Computed values

| compound | system | functional | remark | energy of the initial state relative to the neutral dangling bond alone, H2 in the gas and an electron at the conduction edge of Si [eV] |
|---|---|---|---|---|
| Si dangling bond bonded to two O atoms and one Si atom near the interface between SiO<sub>2</sub> and Si(111) | 1.4 Å into the amorphous SiO2 from interface 1, total charge -1, reaction: Si-H + H in a bond of the channel → bare Si + H2 | r²SCAN | one path at one site in one model; the bonds that change differ from those named; the same calculation in HSE06 missed its lab check | -0.63 |